Computed values

Within HSE06, a pair made of a C-for-O substitution and a Ta-for-Zr substitution in baddeleyite (zirconium(IV) oxide) (charge 0, spin 1/2, on the O site with 4 Zr at a mean 2.21 Å, about C1 symmetry, nucleus: Zr with 6 O at 2.04 to 2.29 Å and 1 C at 2.35 Å, 2.35 Å from the atom with the most spin) (remark: hardly checked against measurements for such a metal; this charge is never the stable one; the isotropic part is numerically unsure by about 3 MHz; the isotropic part lacks core polarization) is found to have a smallest-magnitude principal value of the ⁹¹Zr hyperfine tensor of -44.7 MHz, an A(⁹¹Zr) principal value (middle in magnitude) of -47.5 MHz and a ⁹¹Zr hyperfine interaction tensor eigenvalue of greatest magnitude of -89.7 MHz.